Fe2Ir [Cmcm, no. 63]
functional: r2SCAN
site-resolved magnetic moment (Ir): 0.94 Bohr magnetons

WFe2Ni2 [C2/m, no. 12]
functional: r2SCAN
site-resolved magnetic moment (W): -0.48 Bohr magnetons
site-resolved magnetic moment (Fe): 2.67 Bohr magnetons
site-resolved magnetic moment (Ni): 0.37 Bohr magnetons

Fe5Ni [P4/mmm, no. 123]
functional: r2SCAN
site-resolved magnetic moment (Ni): 0.76 Bohr magnetons

Cs3Ac3PuS8 [R-3m, no. 166]
functional: r2SCAN+rVV10
site-resolved magnetic moment (Pu): 4.03 Bohr magnetons

La3ZnO6 [Cmc21]
functional: r2SCAN
site-resolved magnetic moment (Zn): 0.08 Bohr magnetons

Na3CdIn2O6 [C2/m, no. 12]
functional: r2SCAN
site-resolved magnetic moment (Cd): 0.11 Bohr magnetons

Sr2UMoO6 [P2_1/c, no. 14]
functional: r2SCAN+U
site-resolved magnetic moment (U): 0.97 Bohr magnetons
site-resolved magnetic moment (Mo): 1.72 Bohr magnetons

Li4AlCrO6 [C2]
functional: r2SCAN+U
site-resolved magnetic moment (Cr): 1.00 Bohr magnetons

Li2TlCoO4 [I-42m, no. 121]
functional: r2SCAN+U
site-resolved magnetic moment (Co): 2.85 Bohr magnetons
site-resolved magnetic moment (O): 0.19 Bohr magnetons

Na3LiNiSeO6 [C2]
functional: r2SCAN+U
site-resolved magnetic moment (Ni): 1.68 Bohr magnetons

Zr2MnRu [Fm-3m, no. 225]
functional: r2SCAN
site-resolved magnetic moment (Zr): -0.42 Bohr magnetons
site-resolved magnetic moment (Mn): 3.38 Bohr magnetons
site-resolved magnetic moment (Ru): 0.36 Bohr magnetons

BaInTeO6 [P312, no. 149]
functional: r2SCAN
site-resolved magnetic moment (O): 0.16 Bohr magnetons

In3CrCl6 [R-3c, no. 167]
functional: r2SCAN+U+rVV10
site-resolved magnetic moment (Cr): 2.77 Bohr magnetons

CsPbVI6 [P1]
functional: r2SCAN+U+rVV10
site-resolved magnetic moment (V): 2.00 Bohr magnetons

CrGe2Br6 [C2/m, no. 12]
functional: r2SCAN+U+rVV10
site-resolved magnetic moment (Cr): 3.55 Bohr magnetons

RbLiPuBr5 [C2/c, no. 15]
functional: r2SCAN+U
site-resolved magnetic moment (Pu): 4.81 Bohr magnetons

FeOs2O8 [P-3, no. 147]
functional: r2SCAN+rVV10
site-resolved magnetic moment (Fe): 3.48 Bohr magnetons
site-resolved magnetic moment (Os): -0.34 Bohr magnetons

RbNaTcF6 [P-31c, no. 163]
functional: r2SCAN
site-resolved magnetic moment (Tc): 1.74 Bohr magnetons
site-resolved magnetic moment (F): 0.07 Bohr magnetons

PuTa2O7 [C2/m]
functional: r2SCAN+U
site-resolved magnetic moment (Pu): 3.67 Bohr magnetons

Ba3N2 [P-3m1, no. 164]
functional: r2SCAN+rVV10
site-resolved magnetic moment (N): 0.10 Bohr magnetons

Ni2RhPt [P4/mmm]
functional: r2SCAN
site-resolved magnetic moment (Ni): 1.00 Bohr magnetons
site-resolved magnetic moment (Rh): 0.97 Bohr magnetons
site-resolved magnetic moment (Pt): 0.32 Bohr magnetons

AgMgCrCl6 [P-31c, no. 163]
functional: r2SCAN+U
site-resolved magnetic moment (Cr): 2.76 Bohr magnetons

CsLiPu2F8 [P2/m, no. 10]
functional: r2SCAN
site-resolved magnetic moment (Pu): 4.41 Bohr magnetons

MgCr2Al10 [Cmcm, no. 63]
functional: r2SCAN
site-resolved magnetic moment (Mg): -0.09 Bohr magnetons
site-resolved magnetic moment (Cr): 2.48 Bohr magnetons